Calculated properties

compound, symmetry, method, energy of formation [eV/atom], measured
Ba3Cr2MoO9, P63/mmc, r2SCAN+U, -2.74, -
MgSbF5, P21/c, r2SCAN meta-GGA, -3.02, -
tetragonal hafnium telluride (Hf₅Te₄), I4/m, r2SCAN meta-GGA, -0.72, -
monoclinic BiSrO₃, -, r2SCAN meta-GGA, -2.00, -
KMnI3, P21/c, HSE06 hybrid DFT, -1.21, -
FeSi-type OsSi, P2₁3, r2SCAN meta-GGA, -0.37, formation enthalpy = -65.2 kJ/mol (298 K)
orthorhombic terbium titanium nitride (TbTi₄N₆), Cmcm, r2SCAN meta-GGA, -1.83, -
D022-MgAl3, I4/mmm, r2SCAN meta-GGA, 0.02, -